PBEsol gives the (010) surface of orthorhombic TiVO₄ in Cmmm (film 6.5 angstroms in thickness) a surface energy of 0.3 J/m².

WC gives the (111) surface of L12 PtAu3 in Pm-3m (9.3 Å film) (remark: doubtful: it includes the strain energy of another functional's geometry) a surface energy of 1.2 J/m².

PW91 gives the (110) surface of cubic Ga₂Cu in Fm3̄m (film 10.2 angstroms in thickness) (remark: doubtful: it includes the strain energy of another functional's geometry) a surface energy of 0.8 J/m².

r2SCAN predicts that the (110) surface of cubic indium mononitride (film 16.1 angstroms in thickness) has a surface energy of 1.5 J/m².

MACE-MPA-0 (machine-learned potential) predicts that the (112̄0) surface of rhombohedral ordered In₀.₄Ga₀.₂Al₀.₄As in R3m (film 8.3 angstroms in thickness) has a surface energy of 0.5 J/m².

In experiments on Bi (phase not stated), the mean surface energy is 0.55 J/m² (523 K). MACE-MPA-0 (machine-learned potential) gives the (11-20) surface of rhombohedral Bi in R-3m (6.8 Å film) a surface energy of 0.4 J/m².

EAM (force field) gives the (110) surface of WMo4 in I4/m (4.9 Å film) a surface energy of 2.5 J/m².

PBE gives the (100) surface of tetragonal TaZrCu in I4mm (film 8.6 angstroms in thickness) (remark: doubtful: it includes the strain energy of another functional's geometry) a surface energy of 2.0 J/m².

EAM (force field) predicts that the (101̄0) surface of trigonal ordered Zr₀.₅Ti₀.₅ in P3̄m1 (film 5.3 angstroms in thickness) has a surface energy of 1.3 J/m².

revTPSS predicts that the (112̄0) surface of rhombohedral ordered In₀.₅Al₀.₅Sb in R3m (film 9.1 angstroms in thickness) (remark: doubtful: it includes the strain energy of another functional's geometry) has a surface energy of 0.4 J/m².

vdW-DF-C09 predicts that the (010) surface of monoclinic PtPd₂Hg in C2/m (film 4.4 angstroms in thickness) (remark: doubtful: it includes the strain energy of another functional's geometry) has a surface energy of 2.1 J/m².

PBE predicts that the (100) surface of Sr2NiMoO6 in I4/m (8.4 Å film) (remark: not the ground state) has a surface energy of 0.9 J/m².

PBE+D3(BJ) gives the (112̄0) surface of trigonal ordered GaP₀.₅As₀.₅ in P3m1 (film 3.9 angstroms in thickness) a surface energy of 0.7 J/m².

When TiO2 (rutile, P42/mnm) is measured, the mean surface energy is 2.2 J/m² (calorimetry). optB86b-vdW gives the (100) surface of rutile titanium(IV) oxide (film 6.9 angstroms in thickness) (remark: doubtful: it includes the strain energy of another functional's geometry) a surface energy of 1.1 J/m².

r2SCAN+D3(BJ) gives the (001) surface of C54-titanium disilicide (film 10.6 angstroms in thickness) a surface energy of 2.4 J/m².

PBE predicts that the (111) surface of cubic elemental ruthenium in Fm3̄m (film 13.0 angstroms in thickness) has a surface energy of 2.3 J/m².